Simulation summary

[DFT-LDA] monoclinic Fe2SbAsS2 (Pc, no. 7), (010) facet, thickness t = 17.4 Å (remark: doubtful): computed band gap = 0.22 eV